formula & case & functional & remark & C_Q(¹⁷O) [MHz] \\
\hline
amorphous InGaZnO$_4$ & O atom (bonded to 2 In and 1 Ga; 2.60 Å from the defect) at an O vacancy holding two H (charge 0; as two H on metals; the missing O was bonded to 2 In and 1 Ga; nearest metals In at 2.0 Å, Ga at 2.0 Å, In at 2.9 Å, Ga at 3.6 Å and Ga at 3.9 Å) & HSE06 on r²SCAN geometries & such values missed their lab check; a learned potential made the glass; includes a lasting rearrangement of the glass & 5.06 \\
In-Ga-Zn oxide (amorphous, 3:1:1 metal atomic ratio) & O atom (bonded to 1 In, 2 Ga and 1 Zn at 1.94 to 2.25 Å), pristine, quenched model 1 & HSE06 on r²SCAN geometries & such values missed their lab check; a learned potential made the glass & 1.51 \\
amorphous In-Ga-Zn oxide (In:Ga:Zn = 2:1:1) & O atom (bonded to 4 In; 3.73 Å from the defect) at an O vacancy (charge 0; the missing O was bonded to 3 In and 1 Ga; nearest metals In at 1.8 Å, Ga at 1.9 Å, In at 2.6 Å, In at 3.4 Å and In at 3.6 Å) & HSE06 on r²SCAN geometries & such values missed their lab check; a learned potential made the glass & 1.53 \\
amorphous Ga$_2$O$_3$ & O atom (bonded to 3 Ga at 1.85 to 1.97 Å), pristine, quenched model 3 & r²SCAN with semicore states & such values missed their lab check; a learned potential made the glass & 5.98 \\